Calculated properties

- NbWMo (No. 42), (0 1 0)-oriented surface, film 9.1 angstroms in thickness: PBE work function 4.52 eV
- Ag₄WO₄ (No. 139): r2SCAN formation energy -0.80 eV/atom
- Ni₄GeSi₃ (No. 25), arsenic-for-silicon substitution (As_Si) (next to 6 Ni and 4 Si), As doping level: 16.7%: LAK density of states within about 0.4 eV of the Fermi level 0.349 states/eV per atom
- Ta₃NiSi₄ (No. 6), arsenic-for-silicon substitution (As_Si) (next to 2 Ni, 3 Si and 4 Ta), As doping level: 25%: AM05 density of states within about 0.4 eV of the Fermi level 0.470 states/eV per atom
- MoReS₂Te₂ (No. 44): PBEsol density of states within about 0.4 eV of the Fermi level 0.421 states/eV per atom
- Ta2AsP (P-6m2), (11-20) surface, 10.0 Å film: PBE density of states within about 0.2 eV of the Fermi level 0.549 states/eV per atom
- MnFePtCo (No. 99), (1 1 0)-oriented surface, film 8.2 angstroms in thickness: LDA work function 5.11 eV
- Sr2SnS4 (Ama2): PBE0 calculated widest gap near the Fermi level 4.407 eV, calculated gap between filled and empty levels 4.407 eV
- YSc₂InN₄ (No. 119), neutral nitrogen vacancy (V_N) (next to 1 In, 3 Sc and 2 Y), 32 atoms per supercell: PBE (remark: doubtful) net spin moment of the cell 0.256 μB, largest spin moment on one atom 0.017 μB
- Sn₂F₃I (No. 63), (1 1 0)-oriented surface, film 12.2 angstroms in thickness: PBEsol electron affinity 2.73 eV
- copper diselenide (No. 205), sulfur-for-selenium substitution (S_Se), S doping level: 6.25%: PBEsol density of states within about 0.4 eV of the Fermi level 0.559 states/eV per atom
- W₂MoGe₂Si₄ (No. 44), (0 1 0)-oriented surface, film 19.6 angstroms in thickness: PBE work function 4.83 eV